Calculated properties

Within r2SCAN with HSE06 band edges, a nitrogen antisite on the aluminum site (NAl) in Al₇BN₈ (space group Cm) (4b (0.26, 0.25, 0.51)) (remark: further charges may be stable) is found to have an E(-/2-) - E_VBM of 4.31 eV and an E_CBM - E(-/2-) of 0.78 eV.

Within r2SCAN+rVV10, the (010) surface plane of CrO₃ (space group Ama2) (O termination above O) is found to have a mean tensile surface stress (τ11 + τ22)/2 of 0.0 N/m.

Within r²SCAN, the (100) surface plane of CuMg₃O₄ (space group Pm3̄m) (CuMgO₂ termination above Mg₂O₂) is found to have a WF of 4.31 eV.

Within r2SCAN with HSE06 band edges, an oxygen vacancy defect (VO) in CsSm(CO₃)₂ (space group C2/c) (Wyckoff site 8f, x = 0.24, y = 0.47, z = 0.37, optimal growth conditions for forming this defect) (remark: further charges may be stable) is found to have an E_form at the VBM (q = +2) of -3.41 eV, an E_form at the VBM (q = +1) of -0.61 eV, an E_form at the VBM (q = 0) of 1.99 eV, an E_form at the VBM (q = -1) of 7.48 eV and an E_form at the VBM (q = -2) of 13.71 eV.

Al on Hf's site next to La on Hf's site in monoclinic HfO2 (space group P21/c) was studied in HSE (remark: the host may rearrange around Al_Hf–La_Hf(+1); a lower state of Al_Hf–La_Hf(+1) may be missing; the host may rearrange around Al_Hf(+1); the host may rearrange around La_Hf(+2)), where its binding energy Eb (Fermi level at the host's own trapped hole's level, positive if bound) equals 1.56 eV.

An antimony-for-germanium substitution (SbGe) in Ag₂BeGeS₄ (space group I4̄) (optimal growth conditions for forming the defect) was studied in r2SCAN with HSE06 band edges, where its midgap formation energy equals 1.16 eV.

The random-alloy phase of CaVCrO₄ (space group P2₁/c) was studied in r2SCAN+U, where its heat of mixing equals 1.6 meV atom⁻¹, its regular-solution interaction parameter equals 0.022 eV per shared site, its net spin magnetic moment per atom equals 0.00 μ_B/atom, its D_calc equals 4.71 g/cc and its excess volume relative to Vegard's law equals 0.0 %.

The (001) surface plane of CaPd₅P₂ (space group Immm) (half a layer of CaPd termination above 2 Pd) was studied in r²SCAN, where its specific surface energy equals 1.21 J m-2.

A nitrogen-for-sulfur substitution (NS) in rhombohedral WS₂ (3a site at x = 0, y = 0, z = 0.25, growth conditions giving the lowest defect formation energy) was studied in r2SCAN+rVV10 with HSE06 band edges, where its midgap formation energy equals 0.77 eV.

Within r²SCAN, the (100) surface plane of SrNiSi₃ (space group I4mm) (SrNiSi₃ termination above SrNiSi₃) is found to have a mean tensile surface stress (τ11 + τ22)/2 of 1.4 N/m.

A nickel-for-germanium substitution (NiGe) in Ge₂ON₂ (space group Cmc2₁) (atomic chemical potentials pinned by the products of host decomposition) was studied in r2SCAN with HSE06 band edges, where its E_form at the VBM (q = +2) equals 3.83 eV, its E_form at the VBM (q = +1) equals 3.74 eV, its E_form at the VBM (q = 0) equals 4.56 eV, its E_form at the VBM (q = -1) equals 6.21 eV and its E_form at the VBM (q = -2) equals 9.82 eV.

The (110) surface of stannite Cu2CdSiTe4 (space group I-42m) (ending in half a plane of Cu over Te, from the bulk band edges) was studied in r2SCAN+rVV10, where its electron affinity (EA) equals 4.28 eV.

The (001) surface plane of Cs₄B₉S₉ (space group P1̄) (Cs termination above S and Cs) was studied in r²SCAN, where its outward relaxation of surface Cs atoms relative to the slab center equals -0.06 Å.

Within r2SCAN with HSE06 band edges, Zr on Ca's site in Ca2ZrO4 (space group Pbam) (in the growth that favours it most) (remark: further charges may be stable) is found to have a midgap formation energy of -2.40 eV.

The (101̄0) surface plane of langasite-type Sr₃Ga₃TaSi₂O₁₄ (O termination above Sr, from the bulk band edges) was studied in HSE, where its electron affinity (EA) equals 2.24 eV.

A tantalum-for-titanium substitution (TaTi) in rutile (TiO₂) was studied in HSE (remark: further charges may be stable), where its ZPL (h⁺ capture at q = 0) equals 3.13 eV, its structural relaxation energy after a defect of charge 0 captures a hole equals 0.75 eV, its mean phonon energy of the q → q + 1 hole-capture transition with q = 0 equals 84 meV, its lower limit of the Huang-Rhys parameter for hole capture at q = 0 equals 9.0, its classical barrier for nonradiative hole capture in charge state 0 equals 1.88 eV and its emission peak energy for radiative hole capture in charge state 0 equals 2.38 eV.

A magnesium-for-sodium substitution (MgNa) in CsNaTiO₃ (space group Cmcm) was studied in r2SCAN with HSE06 band edges (remark: further charges may be stable), where its FWHM at room temperature of the luminescence from hole capture by a centre of charge 0 equals 0.66 eV.

An aluminum vacancy defect (VAl) in ZnAlAsS (space group R3m) was studied in r2SCAN with HSE06 band edges, where its E(0/-) - E_VBM equals 0.68 eV, its E_CBM - E(0/-) equals 1.59 eV, its E(2-/3-) - E_VBM equals 1.90 eV and its E_CBM - E(2-/3-) equals 0.37 eV.

The (130) surface plane of BaCuScTe₃ (space group Cmcm) (Cu termination above Ba) was studied in r2SCAN+rVV10, where its specific surface energy equals 0.48 J m-2.

Mg on Y's site in Y3IrO6 (space group R-3) (in the growth that favours it most) was studied in r2SCAN with HSE06 band edges (remark: further charges may be stable), where its E_form at the VBM (q = 0) equals 0.45 eV and its E_form at the VBM (q = -1) equals 1.42 eV.

The (001) surface plane of orthorhombic DyFeO₃ (O termination above 2 O and Dy, from the bulk band edges) was studied in r2SCAN+U (remark: 4f levels left out), where its electron affinity (EA) equals 2.77 eV.

Within HSE, hydrogen in an interstitial position complexed with a hafnium-for-lanthanum substitution (Hᵢ–Hf_La) in hexagonal La₂O₃ (space group P3̄m1) is found to have a binding energy Eb ((Hf_La–Hᵢ) (q = +2) formed from Hf_La (q = +1) + Hᵢ (q = +1), positive if bound) of 0.40 eV and a binding energy Eb ((Hf_La–Hᵢ) (q = 0) formed from Hf_La (q = +1) + Hᵢ (q = -1), positive if bound) of 0.37 eV.

Within HSE, the (001) surface plane of inverse spinel CuGa₂O₄ (space group Imma) (half a layer of Ga termination above 2 O, from the bulk band edges) is found to have an ionization potential (IP) of 8.83 eV.

N on Si's site in diamond cubic Si (space group Fd-3m) was studied in HSE, where its E(+/0) - E_VBM equals 0.47 eV, its E_CBM - E(+/0) equals 0.68 eV, its E(0/-) - E_VBM equals 0.93 eV and its E_CBM - E(0/-) equals 0.22 eV. As measured, Si (Fd-3m) has a defect level below the conduction band of 0.045 eV (for N, donor, electrical) and a defect level below the conduction band of 0.045 eV (for N, donor, implanted nitrogen).